DFT results

compound	case	method	remark	lower-bound log₁₀ uptake-rate ratio, oxidised W/SiO2, at 150 °C	lower-bound log₁₀ uptake-rate ratio, oxidised W/SiO2, at 250 °C	lower-bound log₁₀ uptake-rate ratio, oxidised W/SiO2, at 350 °C	upper limit of lg(R_W,ox/R_SiO2) at T = 150 °C	upper limit of lg(R_W,ox/R_SiO2) at T = 250 °C	upper limit of lg(R_W,ox/R_SiO2) at T = 350 °C
amorphous WO3 (a proxy for native W oxide) versus amorphous SiO2 at OH surface densities of 4.1 and 4.1 nm⁻² respectively	initial uptake of Mo(C6H6)2 with no inhibitor, precursor partial pressure 10 Pa	transition-state theory on rev-vdW-DF2//r2SCAN+rVV10 (no better than guessing on published processes)	this method missed its lab check on sticking probabilities; first steps on ideal surfaces, not a film's selectivity; one patch of a glass that a learned potential made; the limits are for a further step that takes 1 s or no time; the slab has a lower form; this approach missed its lab check on selectivity; uptake on SiO2 may be too low; uptake on oxidised W is rough	0.8	0.7	0.6	7.9	6.1	7.3